dried amorphous SiO2, with strained, exposed Si and 1.4 free OH per nm², reaction O-H* + SiMe3(NMe2) → O-SiMe3* + HNMe2 (first ligand exchange), 1.45 nm² supercell / ωB97M-V//r²SCAN+rVV10 with a CCSD(T) cluster correction (remark: r2SCAN+rVV10 missed its lab check on barriers; one patch of a glass that a learned potential made) / transition-state energy relative to the separated reactants: -0.47 eV / reverse activation barrier measured from the adsorbed final state: 1.11 eV